Computed values

| Formula | Case | Functional | Remark | Chemical shift of the Hf 4f7/2 binding energy relative to hafnium bonded to 4 nitrogen atoms in gaseous tetrakis(ethylmethylamido)hafnium [eV] | Initial-state Hf 4f7/2 CLS referenced to Hf bonded to 4 N in Hf(NEtMe)4 vapor [eV] | Final-state term of the Hf 4f7/2 CLS (total minus initial-state part) relative to Hf bonded to 4 N in gaseous TEMAH [eV] |
|---|---|---|---|---|---|---|
| bare (10-10) face of AlN | Hf atom (bonded to 4 N, and to 2 N of the surface) of intact adsorbed Hf(NEtMe)4, at a coverage of 0.59/nm² | r2SCAN ΔSCF on r2SCAN+rVV10 geometries | not checked against measurements; partly dissociated, with a bond stretched by over 18%; at best metastable, as a reacted form is lower; less sure for a transition metal in a compound | 1.53 | 2.75 | -1.22 |